Calculations on orthorhombic Zr₂Pd₃CoSi₄ (C222, No. 21) with r²SCAN yield a Poisson's ratio (Hill average) of 0.304, a longitudinal speed of sound in a polycrystal of 6.089 km/s, a transverse speed of sound in a polycrystal of 3.233 km/s and an elastic Debye temperature of 433.6 K.